Computed values

Task: estimate the HSE result for calcium hydroxide (C2/c).
Answer: energy of formation -1.91 eV per atom
In experiments on Ca(OH)2 (portlandite, P-3m1), the formation enthalpy is -986.09 kJ/mol (298 K).

Q: What does r²SCAN give for CdZnNCl (Pnma)?
A: The energy of formation is -0.51 eV per atom.

Q: What does GGA-PBE give for NaUN2 (I41/amd)?
A: The energy of formation is -0.97 eV per atom.

Q: What does r²SCAN+rVV10 give for CuCl4 (P21/c)?
A: The energy of formation is -0.51 eV per atom.

Task: estimate the GGA-PBE result for VP2O7 (P-1).
Answer: energy of formation -2.13 eV per atom

Task: estimate the GGA-PBE result for SrCaCu (Pnma).
Answer: energy of formation -0.04 eV per atom

Task: estimate the r²SCAN+D4 result for SbAs3S6 (P1).
Answer: energy of formation -0.20 eV per atom

Q: What does r²SCAN give for Li5(CN2)N (P3m1) (spin polarization neglected)?
A: The energy of formation is -0.59 eV per atom.

Q: What does HSE give for Tl2Nb2O7 (Imma)?
A: The energy of formation is -1.97 eV per atom.

Task: estimate the r²SCAN+rVV10 result for KCaI3 (Cmcm).
Answer: energy of formation -1.80 eV per atom

Task: estimate the r²SCAN result for Cs2PtC2 (P-3m1).
Answer: energy of formation -0.18 eV per atom

Task: estimate the r²SCAN result for Ca5P8 (C2/m).
Answer: energy of formation -1.08 eV per atom

Q: What does r²SCAN+rVV10 give for Tl2GeTe5 (P4/mbm)?
A: The energy of formation is -0.19 eV per atom.

Q: What does r²SCAN+rVV10 give for Hf3Zr2CoSb3 (P63/mcm)?
A: The energy of formation is -0.64 eV per atom.

Task: estimate the r²SCAN result for Cs4AgAu3 (P4/mmm).
Answer: energy of formation -0.24 eV per atom

Task: estimate the r²SCAN result for RuNF2 (C2221).
Answer: energy of formation -1.07 eV per atom